DFT results

At the vdW-DF2 level, BaSrPb₂Br₈ (P1̄, triclinic) shows a hole effective mass m_h* harmonically averaged over directions of 1.321 mₑ and an enthalpy of mixing ΔH_mix from the C2/m end members SrPbBr₄ and BaPbBr₄ of 1.581 meV per atom.
According to r2SCAN+D3(BJ), Al₂PbBr₆ (R3, rhombohedral) has a hole effective mass m_h* harmonically averaged over directions of 1.288 mₑ.
According to HLE17, CuGa3P2Se2 (P-4m2) has a hole effective mass m_h* harmonically averaged over directions of 0.383 mₑ.
At the r²SCAN level, YTeH (P6̄m2, hexagonal) shows a hole effective mass m_h* harmonically averaged over directions of 0.217 mₑ.
At the rVV10 level, Cd2MnI5Cl (Cm) (remark: doubtful) shows a hole effective mass m_h* harmonically averaged over directions of 0.725 mₑ.
At the GGA-PBEsol level, LaBiAl₂O₆ (Imm2, orthorhombic) (remark: doubtful: this method may have relaxed the cell to another structure than the given one) shows a hole effective mass m_h* harmonically averaged over directions of 2.153 mₑ.
According to r²SCAN, Pb2CdSn2S5 (R-3m) has a hole effective mass m_h* harmonically averaged over directions of 0.220 mₑ.
According to DFT-LDA, BeAg2SnTe4 (I-4) (remark: doubtful: the gap is so narrow that the bands may be inverted) has a hole effective mass m_h* harmonically averaged over directions of 0.110 mₑ.
According to GGA-PBEsol, Na2InGaH4 (Amm2) has a hole effective mass m_h* harmonically averaged over directions of 0.241 mₑ.
According to r2SCAN+D3(BJ)-ATM, Rb₄K₄Se₃S (Pm, monoclinic) has a hole effective mass m_h* harmonically averaged over directions of 1.635 mₑ and an enthalpy of mixing ΔH_mix from the Pnma end members RbKS and RbKSe of 1.841 meV per atom.
According to vdW-DF-C09, CaPtWO₆ (P312, trigonal) has a hole effective mass m_h* harmonically averaged over directions of 1.955 mₑ.
According to LDA+U, Na₂Hf₂O₅ (C2/m, monoclinic) (remark: doubtful) has a hole effective mass m_h* harmonically averaged over directions of 3.056 mₑ.